Calculated properties

formula & symmetry & system & theory & remark & result & experimental value \\
\hline
Ti2NbBi & P42/mmc & wavelength: 633, thickness: 10 & PBEsol & - & smallest eigenvalue of the plasma frequency tensor 3.45 eV; middle principal plasma frequency normalised by the highest 1; R at 633 nm 56 %; plasmonic quality factor −ε$_{1}$/ε$_{2}$ at 633 nm 0.08; color coordinate L* 78; CIE a* 3 & - \\
In$_{2}$CoLa$_{5}$ & Pbam & - & r²SCAN & - & density ρ 6.45 g/cm3; E$_{compound}$ − E$_{competing}$ phases 45 meV per atom; cohesive energy 4.01 eV atom⁻¹; D(E$_{F}$) 0.88 per eV per atom & - \\
M-type TaLuO$_{4}$ & - & - & r²SCAN & - & r2SCAN-BTE phonon thermal conductivity at 300 K, maximised over all directions 6.79 W/(m K); κ$_{L}$(isotopically pure)/κ$_{L}$(natural) − 1 (r2SCAN, 300 K) 0.04 % & - \\
ErMg5Rh6 & Cmmm & - & r²SCAN & 4f levels left out & theoretical band gap E$_{g}$ 0.0 eV & - \\
TlNbSe2 & P-6m2 & - & r2SCAN, for the best-conducting or the mean polarisation & above a zero of ε1 at 0.33 eV that is too damped to count & ħω_p of the lowest plasmon (most conductive polarisation or polarisation average) 18.97 eV & - \\
ZnBa$_{2}$As$_{2}$ & Ibam & - & HSE06 & - & theoretical minimum direct band gap 1.33 eV & - \\
Pd$_{3}$Ge$_{2}$ & Cmcm & - & r2SCAN+rVV10 & - & ΔE$_{f}$ -0.5 eV atom⁻¹ & - \\
CaSr$_{2}$Si$_{2}$N$_{2}$ & P2$_{1}$/m & - & r²SCAN & - & smallest principal value of the phonon-limited resistivity tensor at 300 K 11.27 μΩ·cm & - \\
Ni$_{2}$La$_{2}$Li$_{3}$ & Cmmm & - & r²SCAN & - & density ρ 4.20 g/cm3; E$_{compound}$ − E$_{competing}$ phases 24 meV per atom; cohesive energy 3.26 eV atom⁻¹; D(E$_{F}$) 0.58 per eV per atom & - \\
SnCoY(201) surface & Pnma & - & r²SCAN & - & surface formation energy 1.3 J m⁻² & - \\
CrZrAs$_{2}$ & P$\bar{3}$m1 & - & r²SCAN & - & magnetic moment 0.0 μ_B/atom & - \\
RbCs$_{2}$Te$_{3}$ & C2/m & - & HSEsol & - & magnetic moment 0.0 μ_B/atom & - \\
Bi$_{3}$AsTe$_{6}$ & Pm & - & r2SCAN+rVV10 & - & bulk modulus B$_{0}$ 29 GPa & - \\
Sr3SbBO3 & P63/mmc & - & r2SCAN+rVV10 & - & theoretical minimum direct band gap 2.63 eV & - \\
TeSe$_{3}$O & P1 & - & r2SCAN+rVV10 & - & ΔE$_{f}$ -0.2 eV atom⁻¹ & - \\
ZrO2 & P42/nmc & gap: own, wavelength: 589, thickness: 500 & r2SCAN+rVV10 & - & theoretical absorption onset offset E$_{onset}$ − E$_{g}$ 0.11 eV; theoretical Kane energy E$_{P}$ of the lowest direct interband transition 4.71 eV; refractive index at 589 nm 2.33; optical anisotropy Δn (589 nm) 0.123 & ZrO2 (baddeleyite, P21/c): size of the birefringence 0.07 (single crystal, at 589 nm); ZrO2 (tetragonal, P42/nmc): refractive index 2.05 (film, visible region, approximate) \\